Calculated properties

| Compound | Symmetry | System | Method | Remark | Result |
|---|---|---|---|---|---|
| GaP (gallium phosphide) | - | N replacing P next to O replacing P (NP–OP), charge state -1 | r²SCAN | - | Bader effective charge of an individual P atom at a distance of 4.6 Å from the defect center -0.77 e; mean Bader charge per atom for 2 P atoms lying 4.9 Å from the defect center -0.81 e; Bader effective charge of an individual P atom at a distance of 5.1 Å from the defect center -0.81 e; Bader effective charge of an individual Ga atom at a distance of 5.2 Å from the defect center 0.79 e; Bader effective charge of an individual Ga atom at a distance of 5.3 Å from the defect center 0.78 e; Bader effective charge of an individual P atom at a distance of 5.6 Å from the defect center -0.80 e |
| RuAl (ruthenium aluminide) | Pm-3m | randomly placed P atoms on Al sites, Al-site fraction 24%, overall site fraction 11.8/100, no phonons, direction-averaged | r²SCAN + Kubo-Greenwood on PBEsol geometries | - | residual electrical resistivity 19.0 μΩ·cm; specific residual resistivity of the defects ρ<sub>0</sub>/c 1.6 μΩ cm per % of sites |
| thermal ALD of cobalt on a Co(0001) surface from Co(iPr-amd)2 (iPr-amd = N,N'-diisopropylacetamidinate) followed by Si<sub>2</sub>H<sub>6</sub> | - | doses: 10 Pa for 2 s then 100 Pa for 10 s, with 5 s purges, iPr-amd: N,N'-diisopropylacetamidinate | a mean-field microkinetic model on rev-vdW-DF2 (worse than guessing on published processes) | this model missed its lab check; the precursor already loosens a ligand as it lands; the model has no sink for the precursor's carbon, so any that stays limits growth; saturation is unsure, as dense layers rebuild the surface; no growth of Co, with solid Si3N4 favoured; that may be false, as this functional puts deposition too far uphill | net growth per cycle (GPC) of Co at 100 °C 0.00 atoms/nm²; net growth per cycle (GPC) of Co at 200 °C 0.00 atoms/nm² |
| Zn4SeS3 | P-43m | interstitial As, an ordered alloy | DD-RSH-CAM | the guest may have taken a host atom's site | d<sub>min</sub>(As–S), q = +3 2.28 Å |
| an O vacancy with added H and F near the interface of amorphous HfO2 on amorphous SiO2 | - | 0.3 Å into the amorphous HfO2 from interface 1 | TASK | one site in one model; a metastable level in HSE06; the same calculation in HSE06 missed its lab check | E(+2/+1) − E<sub>V</sub>, with E<sub>V</sub> of amorphous HfO<sub>2</sub> 4.13 eV; E(-1/-2) − E<sub>V</sub>, with E<sub>V</sub> of amorphous HfO<sub>2</sub> 3.93 eV |
| rearranged form of fluorinated hexagonal La<sub>2</sub>O<sub>3</sub>(0001), with F, after adsorbing 1.7 HF per nm² | - | 1.20 nm^2 surface supercell | r²SCAN+rVV10 | a rebuilt layer, which a real surface needn't reach | broken backbonds per supercell 4 |
| a-GaZnO (Ga:Zn = 1:1) | - | O atom (neighbours Ga at 1.84 Å (which has 4 O), Zn at 1.92 Å (4 O), Zn at 2.01 Å (4 O)), quenched structure 6, no defects, broadening of 1 eV, energy axis shifted so the ZnO peak matches experiment | r²SCAN with half a core hole | not checked against measurements; a learned potential made the glass | cross section at the 1st of 2 maxima in the O K-edge NEXAFS spectrum 0.80 Mb; X-ray absorption cross-section σ at the 2nd of 2 O K-edge peaks 1.34 Mb |
| reaction Ni(CH2CHCH2)(Cp)* → Ni(CH2CHCH)(Cp)* + H* on Si-terminated NiSi2(111) precovered with 15.6 Ni per nm² | - | cell cross-section 1.15 nm^2 | optB88-vdW//rev-vdW-DF2 | the same calculation in rev-vdW-DF2 missed its lab check on clean surfaces' barriers | activation energy from the adsorbed reactant 1.15 eV; apparent activation energy relative to the gas-phase reactant -1.15 eV |
| ligand exchange [Zr(OH)<sub>4</sub>(H<sub>2</sub>O)<sub>2</sub>] + C<sub>9</sub>H<sub>7</sub>NO → [Zr(C<sub>9</sub>H<sub>6</sub>NO)(OH)<sub>3</sub>(H<sub>2</sub>O)] + 2 H<sub>2</sub>O in water | - | ligand, in any protonation state: 8-hydroxyquinolinate | r²SCAN-D4/SMD//B3LYP-D4 with 12 explicit outer waters | not checked against measurements, and ωB97M-V/SMD's mean absolute error on binding constants is 2.5 log units | base-10 logarithm of the equilibrium constant at 25 °C 9.0 |
| Lu–Lu pair (neutral atoms, isolated) | - | most stable electronic state found, E = 0 for the dissociated atoms | scalar-relativistic r²SCAN | not checked against measurements | interaction potential at an internuclear distance of 2.6 Å -1.053 eV |
| C-type yttria | - | Hf replacing Y next to an O vacancy (HfY–VO), charge state -1, at the Y site coordinated by 6 O at 2.25–2.33 Å | r²SCAN | the vacancy's electrons may be shared out unevenly | Bader effective charge of an individual O atom at a distance of 5.2 Å from the defect center -1.47 e; Bader effective charge of an individual O atom at a distance of 5.3 Å from the defect center -1.47 e; Bader effective charge of an individual O atom at a distance of 5.5 Å from the defect center -1.47 e; Bader effective charge of an individual O atom at a distance of 6.5 Å from the defect center -1.47 e |
| MgZn7Se8 | F-43m | Si on Se's site, an ordered alloy, on the 16e site with 4 Zn neighbours at a mean 2.47 Å | HSE06 | - | d<sub>min</sub>(Si–Zn), q = -1 2.34 Å; off-center distance of the Si dopant, charge state -1 0.08 Å; d<sub>min</sub>(Si–Zn), q = -2 2.31 Å; off-center distance of the Si dopant, charge state -2 0.03 Å |
| ZrO<sub>2</sub>(001) (monoclinic, clean surface) | - | ordered monolayer of the phosphonic acid C8H19O3P (R-PO(OH)2 → RPO3H* + H*, R = octyl, H* on a surface anion), coverage 3.73 molecules nm⁻², 1 per surface cell | optB88-vdW on rev-vdW-DF2 geometries | not checked against measurements; the surface may rebuild to a lower form | grafting energy per molecule from the vapour onto the ungrafted surface (favourable when negative) -4.22 eV |
| layered hexagonal (held flat) AlN with Mg on 25% of the cation sites and Hf on 25% of the cation sites, with the dopants confined to every second basal plane | - | no external stress, supercell composition Al<sub>24</sub>Mg<sub>12</sub>Hf<sub>12</sub>N<sub>48</sub> | r²SCAN+rVV10 | not checked against measurements | lattice parameter a 3.489 Å; lattice parameter c 4.352 Å |
| 4H-silicon carbide | - | S replacing C next to a C self-interstitial (S<sub>C</sub>–C<sub>i</sub>), 4H polytype, charge +1, C1 symmetry, local vibrational mode: the highest of 2 found about its light atoms, mainly a stretch of C-C | HSE06 at r²SCAN's lattice | - | harmonic vibrational frequency 1419 cm⁻¹ |
| O dangling bond (backed by one Si) with added H near the interface of SiO2 on Si(111) (model 2) | - | in the amorphous SiO<sub>2</sub>, 0.7 Å away from interface 2 | HSE06 | one site in one model; a lower structure may be missing; this method missed its lab check | binding energy of H relative to a free H atom (positive if bound), charge state 0 before and after binding 4.63 eV; E<sub>bind</sub> (isolated H atom reference, E<sub>F</sub> = E<sub>VBM</sub>(Si), > 0 if bound) 4.63 eV; energy gained on binding a free hydrogen atom when the Fermi level lies at silicon mid-gap 4.32 eV; binding energy referenced to a single H atom in vacuum (n-type limit with E<sub>F</sub> at the Si CBM, positive for exothermic binding) 3.76 eV |